DFT results

MgAgPdAu (space group Pmmm)
functional: HSE06
density of states within about 0.2 eV of the Fermi energy: 0.202 states/eV per atom
average band velocity magnitude at EF: 9.605 10⁵ m/s
G_VRH: 47.00 GPa
modulus of elasticity (Hill average): 123.8 GPa
Voigt-Reuss-Hill Poisson ratio ν_VRH: 0.317
longitudinal sound velocity vl (polycrystalline): 4.004 km s⁻¹

intermetallic TaRu₃ (space group Pm-3m)
functional: r2SCAN+SOC
density of states within about 0.2 eV of the Fermi energy: 1.055 states/eV per atom
average band velocity magnitude at EF: 4.988 10⁵ m/s